First-principles data

Cl⁻ production by DEA to gas-phase CHCl$_{2}$Br with CHClBr as the neutral fragment
functional: r2SCAN-D4//ωB97X-D3(BJ)
remark: not checked against measurements
minimum energy thermochemically required for the reaction at 0 K: -0.57 eV

Si(100)-(2×1), with one H on each dimer atom, etch step (*O)(*Si)(*SiH)SiH + H(g) → (*Si)(*SiH)SiH2 + *O• (H• breaking the Si-O back bond, from the Si side; O inserted in one of its back bonds), 1.18 nm² cell
functional: HSE06-D3(BJ)//r2SCAN+rVV10
remark: not checked against measurements; other bonds change too
reaction energy from separated reactants to product: -0.21 eV

the reaction SiBrCl3* → SiCl3* + Br* on Si-terminated Mo3Si(110)
functional: harmonic transition-state theory on RPBE//rev-vdW-DF2
remark: an adsorbed state has a lower form, perhaps behind a barrier; DFT didn't follow the whole path; the reactant is unbound in this method, so this means little
log10 of the forward rate constant in s⁻¹ at 200 °C: 7.8
log10 of the forward rate constant in s⁻¹ at 300 °C: 8.6
log10 of the forward rate constant in s⁻¹ at 400 °C: 9.1

octafluorocyclobutane adsorbed on bare anatase TiO2(101), intact molecule, surface coverage 0.86 nm^-2
functional: rev-vdW-DF2//r2SCAN+rVV10
remark: not checked against measurements
adsorption energy, negative when adsorption is favourable: -0.33 eV

a 4-layer stack of MoS2 in AbA BaB AcA CaC stacking, sites lettered from the bottom, anions in capitals
functional: rev-vdW-DF2 with spin-orbit coupling
remark: not checked against measurements
V_2 − V_1 (mean electrostatic potential at each layer's atoms, layers numbered from the bottom): 9.0 mV
V_3 − V_2 (mean electrostatic potential at each layer's atoms, layers numbered from the bottom): -61.7 mV
V_4 − V_3 (mean electrostatic potential at each layer's atoms, layers numbered from the bottom): -10.2 mV

gas-phase reaction AsCl2(SMe) → AsCl2 + SMe
functional: CCSD(T)//PBE0-D3(BJ)
remark: not checked against measurements
BDE_298: 238.3 kJ mol⁻¹

missing O atom near the interface of noncrystalline Al$_{2}$O$_{3}$ with the β-Ga$_{2}$O$_{3}$(-201) surface, 1.0 Å deep in the a-Al$_{2}$O$_{3}$ layer measured from interface 2, bonded to 3 Al
functional: r2SCAN
remark: one site in one model; one charge is only metastable; a lower structure may be missing; the same calculation in HSE06 missed its lab check
(+2/+1) defect level above E$_{V}$ of β-Ga$_{2}$O$_{3}$: 4.06 eV
(+2/0) defect level above E$_{V}$ of β-Ga$_{2}$O$_{3}$: 3.65 eV

gaseous Al(tBu), name: (tert-butyl)aluminium
functional: ωB97M-V//ωB97X-D3(BJ)
vertical IE: 7.19 eV
adiabatic IE: 6.91 eV

BP (boron phosphide) [F-43m], Al_B at the (111) CTB, rotational twin, defect charge q = 0
functional: r2SCAN (VASP)
remark: not checked against measurements; no larger than its uncertainty
change in the fault energy per 1% of sites (of the B sites, estimated for a dilute random solution): 0.1 mJ/m²

Si$_{0.5}$Ge$_{0.5}$(100)-(2×1):H (one H bonded to each dimer atom), band of the umbrella of CH3 bonded to Si (3 modes per cell) at the reacting site after the step Si-H* + SiMe3(NMe2) → Si-SiMe3* + HNMe2, simulation cell of 1.2 nm²
functional: PBEsol
remark: not checked against measurements; one random arrangement of the alloy; the product may have lower forms
IR band intensity per simulation cell (electric field along the surface normal): 4.4 km/mol

reaction Ru(Me-amd)(CO)2* → Ru(Me-amd)(CO)* + CO* on Ru/Si-terminated CsCl-type RuSi(110), Me-amd: N,N'-dimethylacetamidinate
functional: r2SCAN+rVV10//rev-vdW-DF2
remark: this method puts whole depositions too far uphill
reaction energy at infinite separation of the adsorbed species: -0.14 eV

adsorbed CH$_{3}$CHCHC(CH$_{3}$)O on Co/Si-terminated CoSi(100)
functional: detailed balance with unit sticking on r2SCAN+rVV10//rev-vdW-DF2
remark: the same calculation in rev-vdW-DF2 missed its lab check on binding energies; the slab's lower magnetic state isn't used
log10 of the rate constant for desorption in s⁻¹ at 200 °C: -6.3
log10 of the rate constant for desorption in s⁻¹ at 300 °C: -1.9
log10 of the rate constant for desorption in s⁻¹ at 400 °C: 1.2

bare C54-TiSi$_{2}$(001) vs. a-SiO$_{2}$ (4.1 OH/nm²), initial uptake of HfCl4 with no inhibitor, under 10 Pa of precursor
functional: transition-state theory on rev-vdW-DF2//r2SCAN+rVV10 (no better than guessing on published processes)
remark: this method missed its lab check on sticking probabilities; first steps on ideal surfaces, not a film's selectivity; one patch of a glass that a learned potential made; the slab has a lower form; this approach missed its lab check on selectivity; uptake on TiSi2(001) may be too high
base-10 logarithm of the TiSi$_{2}$(001)-to-SiO$_{2}$ uptake rate ratio at 150 °C: 0.1
base-10 logarithm of the TiSi$_{2}$(001)-to-SiO$_{2}$ uptake rate ratio at 250 °C: 0.4
base-10 logarithm of the TiSi$_{2}$(001)-to-SiO$_{2}$ uptake rate ratio at 350 °C: 1.0

Sc/Nb co-doped tetragonal HfO$_{2}$ (P42/nmc) with 6.25% Sc and 6.25% Nb on the cation sites, unstressed, disorder represented by a single Hf$_{28}$Sc$_{2}$Nb$_{2}$O$_{64}$ quasirandom cell
functional: r2SCAN
remark: the same calculation in r2SCAN+rVV10 missed its lab check
total energy difference with respect to the polar Pca2_1 polymorph: 67.2 meV per formula unit

F⁻ production by DEA to gas-phase CuFCl with CuCl as the neutral fragment
functional: B2GP-PLYP-D3(BJ)//ωB97X-D3(BJ)
remark: not checked against measurements
minimum energy thermochemically required for the reaction at 0 K: -0.52 eV

inward migration of fluorine at the Al/Sc-terminated (111) surface of Al$_{3}$Sc, 1.1 × 10¹⁴ F atoms/cm², migration from the most favorable site no deeper than 2.15 Å to the most favorable one 2.15–4.3 Å deep
functional: RPBE + harmonic transition-state theory on rescaled rev-vdW-DF2 geometries and vibrations
remark: not checked against measurements
log10 k (k in s⁻¹) at 200 °C: 8.6
log10 k (k in s⁻¹) at 300 °C: 9.3
log10 k (k in s⁻¹) at 400 °C: 9.8